DFT results

compound, case, functional, remark, result
gaseous SnH3F, name: fluorotrihydridotin, ωB97M-V//ωB97X-D3(BJ), not checked against measurements, IE_v 11.96 eV; IP_ad (cation rearranges during geometry optimization) 9.09 eV; adiabatic electron affinity (EA_a) 0.19 eV; E(neutral) − E(anion) at the anion's equilibrium geometry 1.83 eV
gaseous Ir(N2), name: (dinitrogen)iridium, PBE0-D3(BJ)//ωB97X-D3(BJ), not checked against measurements, IE_v 8.27 eV; adiabatic ionization energy 8.28 eV; EA_vert 1.04 eV
gaseous MoO(Me-amd)2, "name: bis(N,N'-dimethylacetamidinato)oxomolybdenum", r²SCAN-D4//ωB97X-D3(BJ), not checked against measurements, IE_v 5.54 eV; adiabatic ionization energy 5.40 eV
gaseous AsH2(OSiMe3), name: (trimethylsiloxy)arsine, ωB97M-V//ωB97X-D3(BJ), not checked against measurements, IE_v 9.76 eV; adiabatic ionization energy 8.80 eV; adiabatic electron affinity (EA_a) 0.01 eV; E(neutral) − E(anion) at the anion's equilibrium geometry 1.97 eV
gaseous Pt(CO)3, name: tricarbonylplatinum, B2GP-PLYP-D3(BJ)//ωB97X-D3(BJ), not checked against measurements, IE_v 9.51 eV; EA_vert 1.09 eV; adiabatic electron affinity (EA_a) 1.33 eV; E(neutral) − E(anion) at the anion's equilibrium geometry 1.37 eV
gaseous RuCl(NH2), name: amidochlororuthenium, PBE0-D3(BJ)//ωB97X-D3(BJ), not checked against measurements, IE_v 8.70 eV; adiabatic ionization energy 8.39 eV; EA_vert 1.64 eV; adiabatic electron affinity (EA_a) 1.71 eV
gaseous RuOBr, name: bromooxoruthenium, CCSD(T)//ωB97X-D3(BJ), not checked against measurements; a ground state's spin is unsure; lacks the spin-orbit correction, IE_v 9.34 eV
gaseous La(NH2), name: amidolanthanum, ωB97M-V//ωB97X-D3(BJ), "not checked against measurements; not a one-electron transition, so may not be a spectrum's first strong band", IE_v 5.30 eV
gaseous InCl2(OCH2CF3), "name: dichloro(2,2,2-trifluoroethoxo)indium", ωB97M-V//ωB97X-D3(BJ), not checked against measurements, IE_v 10.86 eV; adiabatic ionization energy 9.87 eV; EA_vert 0.70 eV; adiabatic electron affinity (EA_a) 2.36 eV; E(neutral) − E(anion) at the anion's equilibrium geometry 3.56 eV
gaseous B(allyl)Me2, name: (allyl)dimethylborane, r²SCAN-D4//ωB97X-D3(BJ), not checked against measurements, IE_v 8.86 eV; adiabatic ionization energy 8.31 eV
gaseous C2H3F, name: fluoroethylene, ωB97M-V//ωB97X-D3(BJ), -, IE_v 10.44 eV; adiabatic ionization energy 10.09 eV
gaseous TaMeCl4, name: tetrachloro(methyl)tantalum, r²SCAN-D4//ωB97X-D3(BJ), not checked against measurements, IE_v 10.37 eV; adiabatic ionization energy 8.87 eV; EA_vert 1.73 eV; adiabatic electron affinity (EA_a) 1.99 eV; E(neutral) − E(anion) at the anion's equilibrium geometry 2.24 eV
gaseous In(MeCp)Me, name: methyl(methylcyclopentadienyl)indium, ωB97M-V//ωB97X-D3(BJ), not checked against measurements, IE_v 6.53 eV; adiabatic ionization energy 5.68 eV; EA_vert 1.01 eV; AEA with rearrangement upon electron attachment 1.76 eV; VDE (rearranged anion) 2.46 eV
gaseous Zn(SiCl3)Cl, name: chloro(trichlorosilyl)zinc, ωB97M-V//ωB97X-D3(BJ), not checked against measurements, IE_v 10.57 eV; adiabatic ionization energy 9.95 eV; EA_vert 0.15 eV; adiabatic electron affinity (EA_a) 1.30 eV; E(neutral) − E(anion) at the anion's equilibrium geometry 2.43 eV
gaseous ReO(OMe), name: methoxooxorhenium, r²SCAN-D4//ωB97X-D3(BJ), not checked against measurements, IE_v 7.90 eV; adiabatic ionization energy 7.84 eV; EA_vert 1.34 eV; adiabatic electron affinity (EA_a) 1.54 eV; E(neutral) − E(anion) at the anion's equilibrium geometry 1.79 eV
gaseous GaCl2(NH3), name: amminedichlorogallium, B2GP-PLYP-D3(BJ)//ωB97X-D3(BJ), not checked against measurements, IE_v 7.95 eV; adiabatic ionization energy 6.61 eV; EA_vert 1.36 eV; adiabatic electron affinity (AEA) with the anion as a loose complex of fragments 2.36 eV; VDE of the anionic complex of weakly interacting fragments 3.89 eV
gaseous Ru(CO)4(NMe3), name: tetracarbonyl(trimethylamine)ruthenium, B2GP-PLYP-D3(BJ)//ωB97X-D3(BJ), not checked against measurements, IE_v 7.88 eV; adiabatic ionization energy 6.95 eV; adiabatic electron affinity (AEA) with the anion as a loose complex of fragments 1.01 eV; VDE of the anionic complex of weakly interacting fragments 2.63 eV
gaseous SiH, name: silylidyne radical, PBE0-D3(BJ)//ωB97X-D3(BJ), not checked against measurements, IE_v 8.07 eV; EA_vert 1.33 eV; E(neutral) − E(anion) at the anion's equilibrium geometry 1.34 eV
gaseous AuCl, name: gold monochloride, r²SCAN-D4//ωB97X-D3(BJ), "not checked against measurements; includes a large, rough spin-orbit shift", IE_v 10.27 eV; adiabatic ionization energy 10.28 eV
gaseous Sn(OMe)4, name: tetramethoxotin, ωB97M-V//ωB97X-D3(BJ), not checked against measurements, IE_v 10.20 eV; adiabatic ionization energy 9.27 eV; adiabatic electron affinity (EA_a) 1.16 eV; E(neutral) − E(anion) at the anion's equilibrium geometry 2.63 eV
gaseous Si(CH2tBu)Cl3, name: trichloro(neopentyl)silane, PBE0-D3(BJ)//ωB97X-D3(BJ), not checked against measurements, IE_v 10.28 eV; adiabatic ionization energy 9.57 eV; E(neutral) − E(anion) at the anion's equilibrium geometry 2.54 eV
gaseous SiPh(OMe), name: methoxo(phenyl)silicon, B2GP-PLYP-D3(BJ)//ωB97X-D3(BJ), not checked against measurements, IE_v 8.09 eV; adiabatic ionization energy 7.58 eV; EA_vert 0.28 eV; adiabatic electron affinity (EA_a) 0.45 eV; E(neutral) − E(anion) at the anion's equilibrium geometry 0.55 eV
gaseous InCl3(PMe3), name: trichloro(trimethylphosphine)indium, B2GP-PLYP-D3(BJ)//ωB97X-D3(BJ), not checked against measurements, IE_v 9.85 eV; adiabatic IE to a weakly bound cationic complex of fragments 8.89 eV; adiabatic electron affinity (EA_a) 1.29 eV; E(neutral) − E(anion) at the anion's equilibrium geometry 2.68 eV
gaseous Si(NMe2)2, name: bis(dimethylamido)silicon, ωB97M-V//ωB97X-D3(BJ), not checked against measurements, IE_v 7.79 eV; adiabatic ionization energy 7.56 eV
gaseous IrCl4, name: iridium tetrachloride, B2GP-PLYP-D3(BJ)//ωB97X-D3(BJ), not checked against measurements, IE_v 10.82 eV; adiabatic ionization energy 9.13 eV; EA_vert 4.34 eV; adiabatic electron affinity (EA_a) 4.48 eV; E(neutral) − E(anion) at the anion's equilibrium geometry 4.59 eV
gaseous Te(SiMe3), name: (trimethylsilyl)tellurium, PBE0-D3(BJ)//ωB97X-D3(BJ), not checked against measurements, IE_v 8.08 eV; adiabatic ionization energy 7.88 eV; EA_vert 1.97 eV; adiabatic electron affinity (EA_a) 2.12 eV; E(neutral) − E(anion) at the anion's equilibrium geometry 2.28 eV
gaseous IrH(CO)4, name: tetracarbonylhydridoiridium, ωB97M-V//ωB97X-D3(BJ), not checked against measurements, IE_v 8.99 eV; adiabatic ionization energy 8.08 eV; adiabatic electron affinity (EA_a) 0.46 eV; E(neutral) − E(anion) at the anion's equilibrium geometry 1.67 eV
gaseous Zr(NH2)3(NMe2), name: triamido(dimethylamido)zirconium, B2GP-PLYP-D3(BJ)//ωB97X-D3(BJ), not checked against measurements, IE_v 8.03 eV; adiabatic ionization energy 7.11 eV
gaseous iPr, name: isopropyl radical, ωB97M-V//ωB97X-D3(BJ), not checked against measurements, IE_v 7.57 eV
gaseous CCl3I, name: trichloroiodomethane, ωB97M-V//ωB97X-D3(BJ), -, IE_v 9.82 eV
gaseous SiCl2(OEt), name: dichloro(ethoxo)silicon, PBE0-D3(BJ)//ωB97X-D3(BJ), not checked against measurements, IE_v 8.53 eV; adiabatic ionization energy 7.23 eV; EA_vert 1.23 eV; adiabatic electron affinity (EA_a) 2.42 eV; E(neutral) − E(anion) at the anion's equilibrium geometry 3.38 eV
gaseous SiH2Br2, name: dibromosilane, r²SCAN-D4//ωB97X-D3(BJ), this method's mean absolute error is over its lab check's limit; an electronic state is unsure, IE_v 10.31 eV